Simulation summary

| crystal | space group | functional | result |
|---|---|---|---|
| CuO8SrW2 | #2 | r2SCAN meta-GGA | d_NN(W–O) 1.75 Å; d_NN(Cu–O) 1.89 Å; d_NN(Sr–O) 2.45 Å |
| Br4CrK2 | #123 | r2SCAN+U+rVV10 | d_NN(Cr–Br) 2.51 Å; d_NN(K–Br) 3.37 Å |
| Pd6SnTi | #123 | r2SCAN meta-GGA | shortest Pd–Pd distance 2.73 Å; d_NN(Ti–Pd) 2.73 Å; d_NN(Pd–Sn) 2.79 Å |
| AgBr2ClHg | #11 | r2SCAN+rVV10 | d_NN(Hg–Cl) 2.37 Å; d_NN(Hg–Br) 2.47 Å; d_NN(Ag–Br) 2.70 Å |